We ran PBEsol on Pt$_{10}$TiTa (Pmmm) and found that its V/N is 15 Å³/atom.